Simulation summary

ordered K₀.₅Na₀.₅GaTe₂ [#97] (+1% uniaxial strain along [110]) was studied in DFT (PBEsol), where its a-axis length equals 8.314 Å, its c-axis lattice parameter equals 6.832 Å, its density equals 5.007 g cm⁻³, its avg. NN distance rNN equals 2.843 Å, its minimum first-shell coordination distance d_min of Ga equals 2.651 Å and its largest Ga–ligand distance in the first coordination shell equals 2.655 Å.